{"formula": "AlPS4", "sg": "I222", "case": "at 300 K", "xc": "r2SCAN+rVV10", "median velocity of phonons carrying heat along the best-conducting direction [km/s]": 5.0, "median relaxation time of heat-carrying phonons along the highest-κ direction [ps]": 3.7}